tetragonal SrGeN2 [P4/nmm, tetragonal] by optB88-vdW (remark: doubtful) → density of states within about 0.2 eV of the Fermi level 0.169 states/eV per atom
TaPtS4 [P2/m], at 2 GPa by PBE+D3(BJ) → density of states within about 0.2 eV of the Fermi level 0.584 states/eV per atom
hexagonal ReWS4 [P-6m2, hexagonal] by rev-vdW-DF2 → density of states within about 0.2 eV of the Fermi level 0.547 states/eV per atom, spin polarisation near the Fermi level 15.11 %, largest spin moment on one atom 0.395 μB
Ba2Sb [I4/mmm], +1.8% shear strain between [110] and [001] by DFT-PBE → density of states within about 0.2 eV of the Fermi level 0.606 states/eV per atom, energy relative to the unstrained cell 0.504 meV/atom, shear stress 0.207 GPa